Relaxed structures from a DFT study of Sc on B's site in Al7BN8 (Cm)

They can include metastable forms and reference structures, such as a clean host or a free molecule. Learned potentials proposed many of the starting structures, and made any amorphous part.

A periodic cell (Al42B5N48Sc, charge -3, net moment 1 μB), relaxed in HSE06 with forces of up to 0.14 eV/Å left:
96
Lattice="9.7657 0 0.0055 4.8829 -9.1373 0.0027 -0.0177 0 -10.5579" pbc="T T T"
Al -0.013 -0.003 -10.557
Al 9.856 -9.131 -10.532
Al 4.98 -6.098 -10.541
N 3.087 -0.004 -10.474
Al 7.357 -7.58 -9.668
N 10.383 -7.581 -9.667
Al 12.247 -7.574 -9.669
Al 2.484 -4.604 -9.664
Al 7.368 -4.526 -9.702
Al 2.479 -1.572 -9.687
Al 7.372 -1.555 -9.728
N 5.505 -1.549 -9.691
N 5.471 -7.634 -9.608
N 5.482 -4.553 -9.641
N 10.368 -4.585 -9.628
N 10.359 -1.511 -9.615
N 3.148 -1.738 -7.959
Al 9.897 -7.545 -7.889
N 8.028 -7.407 -7.937
Al 4.936 -4.599 -7.863
Al 9.815 -4.537 -7.853
N 7.904 -4.379 -7.866
Al 5.018 -1.595 -7.912
N 7.832 -1.633 -7.871
Al 9.733 -1.567 -7.852
Al 4.853 -7.579 -7.845
N 12.715 -7.497 -7.814
N 3.023 -4.768 -7.826
B 7.337 -3.044 -7.079
N 5.536 -6.097 -6.978
N 10.586 -6.059 -7.01
B 12.218 -6.098 -7.027
Al 7.382 -5.953 -6.959
Al 2.494 -3.17 -6.964
N 5.698 -3.081 -7.04
N 10.417 -3.04 -6.97
N 0.524 -0.004 -7.008
Sc 2.606 -0.006 -6.965
N 5.421 -0.006 -6.984
Al 7.346 -0.018 -6.945
N 7.85 -3.03 -5.627
N 12.749 -6.109 -5.528
Al 5.048 -3.053 -5.255
Al 4.87 -6.086 -5.224
Al 9.907 -6.079 -5.24
N 8.02 -6.047 -5.221
N 3.148 -3.066 -5.234
Al 9.712 -3.047 -5.207
Al 0.027 -0.006 -5.21
N 7.926 -0.023 -5.183
Al 4.988 -0.006 -5.142
N 8.002 -9.131 -4.986
N 5.546 -4.581 -4.363
N 10.435 -4.557 -4.361
N 5.506 -7.611 -4.345
N 10.423 -7.594 -4.315
Al 12.308 -7.575 -4.289
Al 2.559 -4.623 -4.314
Al 7.463 -4.438 -4.272
Al 7.455 -1.651 -4.25
N 5.549 -1.545 -4.319
N 10.404 -1.524 -4.349
Al 7.394 -7.52 -4.237
Al 2.515 -1.602 -4.24
Al 4.906 -7.617 -2.565
Al 4.962 -4.602 -2.595
Al 9.775 -4.515 -2.605
Al 9.75 -1.558 -2.578
Al 9.853 -7.57 -2.543
N 3.047 -4.318 -2.455
Al 5.002 -1.551 -2.547
N 12.771 -7.787 -2.417
N 7.934 -7.51 -2.426
N 7.888 -4.907 -2.416
N 3.07 -1.667 -2.433
N 7.871 -1.217 -2.38
Al 7.466 -3.07 -1.899
Al 12.3 -6.043 -1.782
N 10.552 -9.114 -1.704
B 12.233 -9.095 -1.672
N 5.706 -6.134 -1.7
B 7.365 -6.144 -1.674
N 10.445 -6.038 -1.72
N 5.589 -3.083 -1.73
B 2.491 -3.033 -1.692
N 10.622 -3.027 -1.706
N 0.655 -0.016 -1.718
Al 2.494 -0.021 -1.68
N 12.763 -9.109 -0.066
N 7.874 -6.095 -0.113
N 3.005 -3.069 -0.13
N 8.024 -3.051 -0.053
Al 9.774 -6.072 -0.018
N 12.896 -6.082 0.003
Al 4.909 -3.063 -0.035
Al 9.887 -3.047 0.005

A periodic cell (Al42B5N48Sc), relaxed in DD-RSH-CAM:
96
Lattice="9.7657 0 0.0055 4.8829 -9.1373 0.0027 -0.0177 0 -10.5579" pbc="T T T"
Al 0.004 -0.001 -10.557
Al 5.002 -6.083 -10.542
N 12.899 -6.093 -10.539
Al 9.885 -3.057 -10.539
N 8.016 -3.046 -10.541
N 3.116 -0.001 -10.512
Al 5.004 -0.001 -10.542
Al 7.371 -7.567 -9.721
N 10.403 -7.587 -9.683
Al 12.26 -7.588 -9.676
Al 2.489 -1.573 -9.724
N 5.52 -1.552 -9.686
Al 7.377 -1.551 -9.679
N 5.483 -7.629 -9.633
Al 2.483 -4.622 -9.645
N 10.366 -4.597 -9.624
N 5.484 -4.542 -9.627
Al 7.367 -4.517 -9.642
N 10.367 -1.51 -9.631
N 8.044 -7.388 -7.997
N 3.161 -1.751 -7.999
Al 4.863 -7.585 -7.867
Al 9.908 -7.539 -7.908
Al 4.94 -4.595 -7.853
Al 5.025 -1.6 -7.911
Al 9.746 -1.555 -7.865
N 12.723 -7.491 -7.805
N 3.027 -4.778 -7.794
Al 9.824 -4.545 -7.85
N 7.911 -4.362 -7.79
N 7.839 -1.647 -7.808
N 5.537 -6.104 -6.998
N 10.6 -6.061 -6.995
B 12.21 -6.092 -7.004
Al 7.38 -5.984 -6.998
Al 2.497 -3.155 -7.002
N 5.718 -3.078 -6.998
B 7.328 -3.047 -7.006
N 10.421 -3.034 -6.996
N 0.538 -0.001 -7.018
Sc 2.621 0 -7.022
N 5.404 -0.001 -6.991
Al 7.327 -0.001 -6.972
N 12.757 -6.098 -5.398
N 7.874 -3.041 -5.4
Al 4.885 -6.098 -5.277
N 8.003 -6.101 -5.257
Al 9.889 -6.088 -5.25
Al 5.006 -3.052 -5.253
N 3.12 -3.039 -5.26
Al 9.768 -3.041 -5.275
Al 0.038 -0.001 -5.231
Al 4.939 -0.001 -5.165
N 7.932 -0.001 -5.23
N 3.081 -0.001 -5.015
N 5.501 -4.599 -4.363
Al 7.381 -4.592 -4.371
Al 2.499 -4.547 -4.374
N 10.383 -4.54 -4.36
N 5.482 -7.597 -4.345
N 10.402 -7.602 -4.325
Al 12.263 -7.627 -4.34
Al 7.373 -7.549 -4.262
Al 2.49 -1.59 -4.265
N 5.52 -1.537 -4.328
Al 7.38 -1.513 -4.342
N 10.366 -1.542 -4.343
Al 4.96 -7.626 -2.563
Al 9.849 -7.587 -2.557
Al 4.966 -4.564 -2.586
Al 9.849 -4.575 -2.584
Al 4.967 -1.552 -2.56
Al 9.843 -1.514 -2.56
N 12.813 -7.747 -2.502
N 7.929 -7.445 -2.456
N 7.931 -4.684 -2.536
N 3.049 -4.455 -2.539
N 3.046 -1.694 -2.459
N 7.931 -1.392 -2.504
N 5.714 -6.086 -1.734
B 7.358 -6.07 -1.709
N 10.442 -6.075 -1.712
Al 12.278 -6.088 -1.702
B 2.476 -3.069 -1.712
N 5.56 -3.063 -1.715
Al 7.395 -3.05 -1.704
N 10.597 -3.052 -1.732
N 0.681 -0.001 -1.715
Al 2.517 -0.001 -1.694
N 5.711 -0.001 -1.74
B 7.352 -0.001 -1.719
N 7.87 -6.04 -0.166
N 2.987 -3.099 -0.169
N 7.892 -0.001 -0.133
Al 9.771 -6.081 -0.007
Al 4.888 -3.059 -0.01

A periodic cell (Al42B5N48Sc, charge -1, net moment 1 μB), relaxed in DD-RSH-CAM with forces of up to 0.14 eV/Å left:
96
Lattice="9.7657 0 0.0055 4.8829 -9.1373 0.0027 -0.0177 0 -10.5579" pbc="T T T"
Al 9.883 -9.129 -10.537
Al 4.999 -6.09 -10.54
N 12.895 -6.086 -10.53
Al 9.889 -3.054 -10.548
N 3.113 -0.005 -10.499
Al 7.372 -7.574 -9.702
N 10.401 -7.58 -9.672
Al 12.26 -7.578 -9.66
Al 7.375 -4.516 -9.676
Al 2.495 -1.577 -9.718
N 5.525 -1.547 -9.694
Al 7.385 -1.547 -9.71
N 5.484 -7.632 -9.624
Al 2.491 -4.613 -9.642
N 10.376 -4.59 -9.623
N 5.49 -4.545 -9.637
N 10.374 -1.513 -9.628
N 8.045 -7.399 -7.974
N 3.165 -1.749 -7.993
Al 4.866 -7.584 -7.86
Al 9.91 -7.541 -7.897
Al 4.948 -4.594 -7.861
Al 5.032 -1.6 -7.919
Al 9.747 -1.559 -7.865
N 12.727 -7.486 -7.79
N 3.034 -4.776 -7.79
Al 9.827 -4.539 -7.849
N 7.915 -4.371 -7.831
N 7.844 -1.638 -7.845
N 5.546 -6.101 -6.998
N 10.604 -6.06 -6.991
B 12.219 -6.093 -6.997
Al 7.39 -5.972 -6.991
Al 2.5 -3.155 -6.991
N 5.713 -3.08 -7.019
B 7.338 -3.049 -7.039
N 10.424 -3.034 -6.983
N 0.538 -0.002 -7.016
Sc 2.621 -0.006 -7.007
N 5.415 -0.005 -6.99
Al 7.339 -0.014 -6.965
N 7.863 -3.039 -5.521
N 12.77 -6.099 -5.394
Al 4.902 -6.091 -5.271
Al 5.029 -3.05 -5.256
N 3.135 -3.037 -5.256
N 8.008 -6.078 -5.245
Al 9.893 -6.085 -5.244
Al 9.745 -3.039 -5.247
Al 0.039 0 -5.226
Al 4.959 -0.005 -5.158
N 7.934 -0.021 -5.217
N 7.981 -9.132 -5.007
N 5.519 -4.595 -4.364
Al 2.511 -4.546 -4.366
N 10.401 -4.548 -4.362
N 5.491 -7.596 -4.343
N 10.41 -7.6 -4.322
Al 12.272 -7.633 -4.332
Al 7.384 -7.538 -4.253
Al 7.42 -4.531 -4.334
Al 2.503 -1.586 -4.257
Al 7.421 -1.573 -4.304
N 5.54 -1.539 -4.327
N 10.386 -1.528 -4.349
Al 4.958 -7.635 -2.557
Al 9.847 -7.575 -2.551
Al 4.993 -4.568 -2.584
Al 9.809 -4.545 -2.593
Al 4.994 -1.545 -2.558
Al 9.803 -1.54 -2.573
N 12.814 -7.705 -2.497
N 7.903 -4.813 -2.476
N 3.07 -4.445 -2.533
N 3.066 -1.695 -2.454
N 7.931 -7.482 -2.446
N 7.904 -1.26 -2.443
Al 7.443 -3.047 -1.803
N 10.583 -9.113 -1.726
B 12.24 -9.1 -1.704
N 5.704 -6.109 -1.723
B 7.365 -6.103 -1.699
N 10.44 -6.055 -1.713
Al 12.276 -6.064 -1.701
B 2.492 -3.065 -1.711
N 5.588 -3.061 -1.724
N 10.627 -3.05 -1.723
N 0.678 -0.018 -1.716
Al 2.515 -0.019 -1.689
N 3.009 -3.097 -0.163
N 12.777 -9.108 -0.105
N 7.874 -6.066 -0.143
Al 9.773 -6.076 -0.008
Al 4.911 -3.058 -0.024
N 8.04 -3.044 -0.028
Al 0.023 -0.003 0.001

A periodic cell (Al42B5N48Sc, charge -2), relaxed in DD-RSH-CAM with forces of up to 0.18 eV/Å left:
96
Lattice="9.7657 0 0.0055 4.8829 -9.1373 0.0027 -0.0177 0 -10.5579" pbc="T T T"
Al 9.873 -9.122 -10.536
Al 4.99 -6.098 -10.539
N 12.886 -6.082 -10.523
N 3.104 -0.01 -10.489
Al 7.367 -7.583 -9.684
N 10.394 -7.576 -9.662
Al 7.377 -4.517 -9.711
Al 2.494 -1.583 -9.714
N 5.522 -1.544 -9.704
Al 7.386 -1.546 -9.745
N 5.479 -7.637 -9.617
Al 12.253 -7.57 -9.644
Al 2.491 -4.607 -9.639
N 10.378 -4.587 -9.623
N 5.49 -4.549 -9.647
N 10.375 -1.516 -9.629
N 8.04 -7.406 -7.954
N 3.162 -1.748 -7.989
Al 4.864 -7.586 -7.854
Al 9.906 -7.542 -7.886
Al 4.949 -4.596 -7.87
Al 9.823 -4.535 -7.85
N 7.913 -4.38 -7.872
Al 5.031 -1.6 -7.927
N 7.842 -1.63 -7.884
Al 9.741 -1.565 -7.866
N 12.725 -7.485 -7.778
N 3.034 -4.776 -7.789
B 7.341 -3.049 -7.079
N 5.548 -6.1 -6.999
N 10.602 -6.059 -6.988
B 12.222 -6.097 -6.988
Al 7.394 -5.957 -6.981
Al 2.498 -3.155 -6.982
N 5.704 -3.082 -7.043
N 10.422 -3.034 -6.976
N 0.531 -0.005 -7.014
Sc 2.615 -0.011 -6.992
N 5.419 -0.01 -6.99
Al 7.344 -0.03 -6.957
N 7.85 -3.036 -5.619
N 12.777 -6.102 -5.393
Al 4.913 -6.086 -5.265
Al 5.049 -3.05 -5.261
N 3.147 -3.036 -5.255
N 8.009 -6.052 -5.233
Al 9.891 -6.079 -5.238
Al 9.712 -3.039 -5.222
Al 0.034 -0.004 -5.219
Al 4.972 -0.01 -5.152
N 7.933 -0.043 -5.205
N 7.991 -9.125 -5.002
N 5.529 -4.592 -4.364
N 10.417 -4.551 -4.364
Al 2.52 -4.545 -4.36
N 10.404 -1.521 -4.356
N 5.493 -7.596 -4.343
N 10.411 -7.598 -4.321
Al 12.274 -7.645 -4.328
Al 7.454 -4.453 -4.287
Al 2.513 -1.584 -4.251
Al 7.452 -1.647 -4.261
N 5.55 -1.542 -4.327
Al 7.39 -7.522 -4.246
Al 4.95 -7.647 -2.555
Al 5.017 -4.572 -2.583
Al 9.762 -4.516 -2.606
Al 9.755 -1.569 -2.589
Al 5.017 -1.54 -2.557
N 12.809 -7.668 -2.495
Al 9.838 -7.564 -2.548
N 3.085 -4.438 -2.529
N 7.926 -7.518 -2.437
N 7.876 -4.904 -2.432
N 3.081 -1.698 -2.449
N 7.878 -1.169 -2.403
Al 7.481 -3.048 -1.906
N 10.569 -9.089 -1.716
B 12.236 -9.061 -1.691
N 5.691 -6.133 -1.713
B 7.362 -6.142 -1.685
N 10.432 -6.037 -1.716
Al 12.268 -6.042 -1.701
B 2.5 -3.065 -1.713
N 5.605 -3.061 -1.731
N 10.648 -3.05 -1.721
N 0.669 -0.036 -1.719
Al 2.506 -0.04 -1.686
N 3.02 -3.096 -0.158
N 12.773 -9.081 -0.088
N 7.871 -6.092 -0.124
N 8.041 -3.044 -0.069
Al 9.769 -6.072 -0.01
Al 4.923 -3.058 -0.038
Al 9.904 -3.054 -0.003
Al 0.017 -0.006 -0.002

A periodic cell (Al42B5N48Sc, charge -3, net moment 1 μB), relaxed in DD-RSH-CAM with forces of up to 0.20 eV/Å left:
96
Lattice="9.7657 0 0.0055 4.8829 -9.1373 0.0027 -0.0177 0 -10.5579" pbc="T T T"
Al -0.011 -0.003 -10.556
Al 9.858 -9.131 -10.531
Al 4.981 -6.099 -10.54
N 3.089 -0.005 -10.474
Al 7.36 -7.579 -9.67
N 10.385 -7.581 -9.667
Al 12.247 -7.574 -9.669
Al 2.484 -4.605 -9.664
Al 7.368 -4.525 -9.701
Al 2.481 -1.573 -9.689
Al 7.372 -1.555 -9.726
N 5.507 -1.55 -9.69
N 5.473 -7.633 -9.609
N 5.483 -4.554 -9.641
N 10.369 -4.584 -9.629
N 10.361 -1.512 -9.616
N 3.15 -1.736 -7.961
Al 9.898 -7.544 -7.89
N 8.03 -7.408 -7.94
Al 4.939 -4.601 -7.864
Al 9.817 -4.536 -7.854
N 7.906 -4.382 -7.866
Al 5.018 -1.597 -7.913
N 7.834 -1.632 -7.871
Al 9.732 -1.566 -7.853
Al 4.852 -7.579 -7.846
N 12.717 -7.497 -7.815
N 3.025 -4.765 -7.826
B 7.338 -3.045 -7.075
N 5.538 -6.098 -6.98
N 10.585 -6.059 -7.01
B 12.218 -6.097 -7.025
Al 7.384 -5.955 -6.962
Al 2.495 -3.168 -6.967
N 5.697 -3.081 -7.039
N 10.419 -3.039 -6.972
N 0.519 -0.004 -7.007
Sc 2.603 -0.005 -6.968
N 5.421 -0.006 -6.984
Al 7.346 -0.017 -6.946
N 7.85 -3.031 -5.625
N 12.75 -6.108 -5.525
Al 5.046 -3.053 -5.254
Al 4.871 -6.086 -5.226
N 8.018 -6.05 -5.222
Al 9.905 -6.079 -5.239
N 3.145 -3.063 -5.236
Al 9.713 -3.047 -5.209
Al 0.025 -0.006 -5.209
N 7.926 -0.023 -5.184
Al 4.984 -0.006 -5.141
N 8.001 -9.131 -4.989
N 5.542 -4.58 -4.363
N 10.431 -4.558 -4.362
N 5.506 -7.612 -4.345
N 10.421 -7.595 -4.315
Al 12.303 -7.578 -4.29
Al 2.553 -4.619 -4.316
Al 7.458 -4.442 -4.274
Al 7.45 -1.649 -4.251
N 5.547 -1.544 -4.319
N 10.403 -1.524 -4.349
Al 7.394 -7.523 -4.236
Al 2.514 -1.599 -4.24
Al 4.908 -7.618 -2.564
Al 4.962 -4.598 -2.594
Al 9.777 -4.519 -2.604
Al 9.752 -1.556 -2.577
Al 9.854 -7.571 -2.542
N 3.045 -4.321 -2.456
Al 5.002 -1.552 -2.547
N 12.772 -7.785 -2.418
N 7.934 -7.511 -2.428
N 7.888 -4.905 -2.416
N 3.068 -1.665 -2.435
N 7.872 -1.218 -2.381
Al 7.463 -3.069 -1.895
Al 12.298 -6.045 -1.779
N 10.551 -9.115 -1.702
B 12.236 -9.096 -1.673
N 5.704 -6.133 -1.699
B 7.367 -6.141 -1.674
N 10.445 -6.04 -1.719
N 5.588 -3.081 -1.729
B 2.491 -3.034 -1.692
N 10.619 -3.028 -1.705
N 0.656 -0.015 -1.715
Al 2.493 -0.02 -1.678
N 12.765 -9.109 -0.062
N 7.877 -6.095 -0.111
N 3.007 -3.069 -0.128
N 8.023 -3.05 -0.05
Al 9.776 -6.073 -0.018
N 12.896 -6.082 0.005
Al 4.91 -3.063 -0.035
Al 9.886 -3.047 0.006

A periodic cell (Al42B5N48Sc, charge -4), relaxed in DD-RSH-CAM with forces of up to 0.23 eV/Å left:
96
Lattice="9.7657 0 0.0055 4.8829 -9.1373 0.0027 -0.0177 0 -10.5579" pbc="T T T"
Al 4.977 -6.099 -10.552
Al 9.858 -3.04 -10.551
N 3.08 -0.001 -10.466
Al 4.966 -0.001 -10.533
Al 7.358 -7.574 -9.666
N 10.381 -7.584 -9.678
Al 12.247 -7.573 -9.704
Al 2.484 -4.605 -9.699
Al 7.367 -4.533 -9.697
Al 2.475 -1.565 -9.669
N 5.498 -1.554 -9.681
Al 7.364 -1.563 -9.709
N 5.473 -7.63 -9.609
N 5.484 -4.558 -9.643
N 10.367 -4.58 -9.641
N 10.356 -1.508 -9.608
Al 9.895 -7.545 -7.9
N 12.714 -7.504 -7.856
N 8.026 -7.41 -7.937
N 3.023 -4.756 -7.868
Al 4.934 -4.605 -7.865
Al 9.817 -4.535 -7.863
N 7.906 -4.383 -7.866
N 3.145 -1.728 -7.94
Al 5.014 -1.594 -7.903
N 7.832 -1.631 -7.861
Al 4.846 -7.572 -7.846
Al 9.729 -1.566 -7.846
B 12.22 -6.098 -7.072
B 7.34 -3.04 -7.075
N 5.535 -6.097 -6.972
N 10.575 -6.058 -7.036
Al 7.38 -5.953 -6.952
Al 2.499 -3.184 -6.957
N 5.694 -3.081 -7.039
N 10.42 -3.041 -6.974
N 0.51 -0.001 -7.005
Sc 2.595 0 -6.953
N 5.426 -0.001 -6.984
Al 7.351 0 -6.936
N 12.734 -6.111 -5.627
N 7.855 -3.026 -5.634
Al 4.832 -6.086 -5.198
Al 9.927 -6.079 -5.247
N 8.031 -6.05 -5.221
N 3.15 -3.087 -5.226
Al 5.046 -3.059 -5.25
Al 9.717 -3.052 -5.201
Al 0.018 -0.002 -5.202
N 7.923 -0.002 -5.167
Al 5.001 0 -5.134
N 3.131 0.001 -4.986
N 5.525 -7.619 -4.352
N 5.561 -4.576 -4.366
N 10.444 -4.561 -4.365
N 10.432 -7.591 -4.315
Al 2.587 -4.699 -4.273
Al 7.469 -4.435 -4.268
N 5.55 -1.547 -4.317
N 10.408 -1.523 -4.35
Al 7.405 -7.523 -4.232
Al 12.336 -7.497 -4.247
Al 2.522 -1.615 -4.236
Al 7.454 -1.646 -4.248
Al 4.868 -7.591 -2.578
Al 4.913 -4.621 -2.61
Al 9.798 -4.521 -2.607
Al 9.753 -1.544 -2.574
Al 9.878 -7.578 -2.541
Al 4.993 -1.563 -2.545
N 12.748 -7.873 -2.364
N 7.949 -7.505 -2.424
N 7.904 -4.904 -2.409
N 3.02 -4.233 -2.413
N 3.062 -1.633 -2.428
N 7.871 -1.261 -2.365
Al 12.337 -6.048 -1.884
Al 7.453 -3.088 -1.889
N 5.532 -9.135 -1.714
N 5.723 -6.133 -1.698
B 7.371 -6.139 -1.673
N 10.463 -6.042 -1.728
N 5.579 -3.097 -1.731
B 2.487 -2.998 -1.678
N 10.603 -3.006 -1.697
Al 2.486 0.001 -1.677
N 5.656 -0.003 -1.696
B 7.356 0.001 -1.66
N 7.886 -6.095 -0.105
N 3.003 -3.043 -0.109
N 12.763 -9.135 -0.043
Al 9.787 -6.072 -0.034
N 12.897 -6.082 -0.035
Al 4.904 -3.067 -0.037
N 8.013 -3.055 -0.038
Al 0.002 0 0.001
